First-principles data

HSE06-D3(BJ) on r2SCAN+rVV10 geometries run on one HF molecule on free-standing monolayer h-BN with a pyrene-shaped 16-atom pore (four fused rings) whose 10 edge atoms are each terminated by one H, the relaxed defect's two sides differ, and one is called the upper, at the transition state for passing through finished: computed E_LUMO − E_HOMO at Γ (122 sheet atoms per periodic cell) = 5.63 eV
r2SCAN+rVV10 run on defect-free freestanding 1H-WSe2 monolayer with one Si atom on it, at the transition state for passing through (remark: bonds of the sheet break open; new bonds form within the sheet) finished: computed E_LUMO − E_HOMO at Γ (81 sheet atoms per periodic cell) = 0.98 eV